We ran r2SCAN meta-GGA on a self-localized electron in orthorhombic CdGaON in Pca2₁ (remark: no self-trapped carrier was found) and found that its polaron stabilization energy is 0.00 eV. When a self-trapped hole in Mg2SeS in P3m1 is calculated with r2SCAN meta-GGA, the polaron stabilization energy is 0.12 eV, the trap level above the valence band edge is 0.67 eV and the lattice deformation energy is 0.55 eV. When a self-trapped hole (STH) in orthorhombic ordered BaSe₀.₂₅S₀.₇₅ in Cmmm is calculated with r²SCAN+rVV10, the polaron stabilization energy is 0.10 eV. We ran r2SCAN meta-GGA on a self-trapped electron in NaGaO2 in Pna21 (remark: no self-trapped carrier was found) and found that its polaron stabilization energy is 0.00 eV. When a self-localized electron in monoclinic Ti₂RhIrAs₂ in Pm is calculated with r2SCAN meta-GGA (remark: no self-trapped carrier was found), the polaron stabilization energy is 0.00 eV. We ran r2SCAN meta-GGA on a self-localized electron in double perovskite La₂ZnPtO₆ and found that its polaron stabilization energy is 0.44 eV, its trap level below the conduction band edge is 1.38 eV, its lattice deformation energy is 0.94 eV and its activation energy for hopping is 0.25 eV. When a self-localized electron in wurtz-kesterite Ag₂ZnSiS₄ is calculated with r2SCAN meta-GGA (remark: no self-trapped carrier was found), the polaron stabilization energy is 0.00 eV. We ran r2SCAN meta-GGA on a self-trapped hole (STH) in triclinic ordered In₀.₅Ga₁.₅O₃ in P1̄ and found that its polaron stabilization energy is 0.55 eV, its trap level above the valence band edge is 1.56 eV, its lattice deformation energy is 1.01 eV and its activation energy for hopping is 0.28 eV. We ran r2SCAN meta-GGA on a self-localized electron in rhombohedral Ti₂Ru₃As₂ in R3m (remark: no self-trapped carrier was found) and found that its polaron stabilization energy is 0.00 eV. When a self-localized electron in cubic hafnium pyrovanadate in Pa3̄ is calculated with r2SCAN meta-GGA, the polaron stabilization energy is 0.27 eV, the trap level below the conduction band edge is 0.93 eV and the lattice deformation energy is 0.66 eV. When a self-localized electron in tetragonal Cu₂GaBS₄ in I4̄ is calculated with r2SCAN meta-GGA (remark: no self-trapped carrier was found), the polaron stabilization energy is 0.00 eV. We ran r2SCAN meta-GGA on a self-trapped hole (STH) in c-boron phosphide (remark: no self-trapped carrier was found) and found that its polaron stabilization energy is 0.00 eV. We ran r²SCAN+rVV10 on a self-trapped hole in MgInAlTe4 in I-4 (remark: no self-trapped carrier was found) and found that its polaron stabilization energy is 0.00 eV. We ran r2SCAN meta-GGA on a self-localized electron in orthorhombic Ba₂CaPd₃O₆ in Fmmm and found that its polaron stabilization energy is 0.82 eV, its trap level below the conduction band edge is 1.77 eV, its lattice deformation energy is 0.95 eV and its activation energy for hopping is 0.36 eV. When a self-trapped hole in Mg3ZnSe4 in P-43m is calculated with r²SCAN+rVV10 (remark: no self-trapped carrier was found), the polaron stabilization energy is 0.00 eV. When a self-localized electron in orthorhombic Ra₂In₂O₅ in Ima2 is calculated with r2SCAN meta-GGA (remark: no self-trapped carrier was found), the polaron stabilization energy is 0.00 eV. When a self-localized electron in orthorhombic Ba₂Si₅N₈ in Pmn2₁ is calculated with r2SCAN meta-GGA (remark: no self-trapped carrier was found), the polaron stabilization energy is 0.00 eV. We ran r²SCAN+rVV10 on a self-trapped hole (STH) in trigonal LiCaYBr₆ in P3̄1c and found that its polaron stabilization energy is 0.63 eV, its trap level above the valence band edge is 1.86 eV and its lattice deformation energy is 1.23 eV. We ran r2SCAN meta-GGA on a self-localized electron in orthorhombic zinc gallate in Imma (remark: no self-trapped carrier was found) and found that its polaron stabilization energy is 0.00 eV. When a self-trapped hole in Zn2TiO4 in P4322 is calculated with r2SCAN meta-GGA, the polaron stabilization energy is 0.47 eV, the trap level above the valence band edge is 1.29 eV, the lattice deformation energy is 0.82 eV and the activation energy for hopping is 0.19 eV. When a self-localized electron in monoclinic Rb₂GeS₃ in C2/m is calculated with r²SCAN+rVV10, the polaron stabilization energy is 0.36 eV, the trap level below the conduction band edge is 1.36 eV, the lattice deformation energy is 1.00 eV and the activation energy for hopping is 0.30 eV. When a self-trapped hole (STH) in monoclinic ordered SiSe₁.₅S₀.₅ in Cm is calculated with r²SCAN+rVV10 (remark: no self-trapped carrier was found), the polaron stabilization energy is 0.00 eV. We ran r2SCAN meta-GGA on a self-trapped hole (STH) in cristobalite-like boron phosphate and found that its polaron stabilization energy is 1.01 eV, its trap level above the valence band edge is 2.54 eV, its lattice deformation energy is 1.53 eV and its activation energy for hopping is 0.07 eV. When a self-trapped hole (STH) in hexagonal ordered Sr₀.₅Ca₀.₅P in P6̄2m is calculated with r²SCAN+rVV10 (remark: no self-trapped carrier was found), the polaron stabilization energy is 0.00 eV. We ran r²SCAN+rVV10 on a self-trapped electron in Mg2SnSiAs4 in I-4 (remark: no self-trapped carrier was found) and found that its polaron stabilization energy is 0.00 eV. We ran r2SCAN meta-GGA on a self-localized electron in triclinic Bi₃TaO₇ in P1̄ and found that its polaron stabilization energy is 0.40 eV, its trap level below the conduction band edge is 1.54 eV, its lattice deformation energy is 1.14 eV and its activation energy for hopping is 0.20 eV. When a self-localized electron in monoclinic Y₄C₇ in P2₁/c is calculated with r2SCAN meta-GGA (remark: no self-trapped carrier was found), the polaron stabilization energy is 0.00 eV. We ran r2SCAN meta-GGA on a self-trapped hole (STH) in tetragonal ordered CuIn₀.₅Ga₀.₅S₂ in I4̄ (remark: no self-trapped carrier was found) and found that its polaron stabilization energy is 0.00 eV. We ran r2SCAN meta-GGA on a self-trapped hole in chalcopyrite ZnSnN2 in I-42d (remark: no self-trapped carrier was found) and found that its polaron stabilization energy is 0.00 eV. When a self-trapped hole (STH) in tetragonal Ba₄Sn₃O₁₀ in I4/mmm is calculated with r2SCAN meta-GGA, the polaron stabilization energy is 0.38 eV, the trap level above the valence band edge is 1.21 eV, the lattice deformation energy is 0.83 eV and the activation energy for hopping is 0.07 eV. We ran r2SCAN meta-GGA on a self-localized electron in cubic IrPS in P2₁3 (remark: no self-trapped carrier was found) and found that its polaron stabilization energy is 0.00 eV. We ran r2SCAN meta-GGA on a self-trapped electron in Al2MoO6 in P42/mnm and found that its polaron stabilization energy is 0.27 eV, its trap level below the conduction band edge is 1.01 eV, its lattice deformation energy is 0.74 eV and its activation energy for hopping is 0.21 eV.